{"formula": "Hf3CoRu2B3", "sg": "Amm2", "xc": "PW91", "remark": "doubtful: it includes the strain energy of another functional's geometry", "energy of mixing ΔE_mix (reference states: HfRuB and HfCoB, both in space group P-62m) [meV/atom]": 5.818}